Crystal, Space group, Case, Functional, Remark, Result
CuSnPAs, I212121, -, GGA-PBEsol, -, density of electronic states g(E) within roughly 0.2 eV on either side of the Fermi level 0.481 states/eV per atom
Cr3Ge, Fm-3m, +0.5% biaxial strain in the (111) plane, r²SCAN, -, net magnetization 0.50 μB/atom
CoSnF6, R-3, -, r²SCAN, -, net magnetization 0.38 μB/atom
ordered Hf0.5Zr1.5SnAs, P3m1, -, GGA-PBEsol, -, V/N 21.5 Å^3/atom
C20H28Br2O4, P21/c, -, HSE06+D3, -, calculated bandgap energy 5.03 eV
MgLa2HfO6, R3, -, DD-r2SCANH, -, lowest photon energy hν with α ≥ 10 μm⁻¹ 7.483 eV; reflectance R at λ = 589 nm 11.49 %; refractive index n (λ = 589 nm) 2.026; 589 nm extinction coefficient 0.000; refractive index n (λ = 193 nm) 2.422; 193 nm extinction coefficient 0.000
CsNbCl3, P63/mmc, -, PBEsol+DMFT, -, largest persistent d-electron local moment in the paramagnet 0.514 μ_B; largest instantaneous d-shell moment m_inst 1.713 μ_B; quasiparticle mass enhancement 1/Z 1.514
CoNi3, Pmmn, -, SevenNet-l3i5 (machine-learned potential), -, compression modulus 218 GPa
Pd7Cd, Fm-3m, -, GFN1-xTB (tight binding), -, compression modulus 123 GPa
C22H18Cl2N2Pd, P-1, at 6 GPa, rVV10, without LO-TO splitting, maximum zone-center phonon frequency (no LO-TO splitting) 3176 1/cm
4H-Ag, -, "+2% uniaxial deformation along [11-20], cell otherwise fixed", GFN1-xTB (tight binding), -, "ΔE vs. the undeformed cell 3.590 meV atom⁻¹; σ (uniaxial, tension positive) 2.712 GPa"
WRu8, I4/mmm, -, HSE03, -, calculated bandgap energy 0.00 eV
Pb2HFBr2, P-4m2, -, r²SCAN, -, CBM effective mass 0.37 m_0
CrSn2, P6222, +0.75% (0001) biaxial strain, r²SCAN, doubtful, ΔE vs. the undeformed cell 0.904 meV atom⁻¹; mean in-plane normal stress in the tension-positive convention 0.864 GPa
Cu2In3Au2, C2/m, -, r²SCAN, -, E_form -0.06 eV atom⁻¹
YRuPd, Imma, -, PET-OMat-S (machine-learned potential), -, V/N 18.4 Å^3/atom